Simulation summary

Crystal	Case	Theory	Remark	Result
amorphous Ga-Zn-O with Ga:Zn = 5:1	O atom (bonded to 2 Ga and 1 Zn; to 3 Ga and 1 Zn without the defect; 3.68 Å from the defect) at interstitial H (charge -1; as a hydroxyl; nearest metals Ga at 2.3 Å, Ga at 2.6 Å, Ga at 2.7 Å, Zn at 3.0 Å and Ga at 3.2 Å)	LAK on r²SCAN geometries	such values missed their lab check; a learned potential made the glass; metals trap two of the electrons; includes a lasting rearrangement of the glass	¹⁷O quadrupole coupling C_Q (eQV_zz/h) 4.89 MHz
polar orthorhombic HfO2 (space group 29) with cation-site Lu at 6.25% and compensating O vacancies on 1.56% of the O sublattice	(001) film at +2% biaxial strain, one quasi-random Hf30Lu2O63 cell	DFT-r2SCAN	not checked against measurements	calculated E_gap (counting any defect levels) 3.9 eV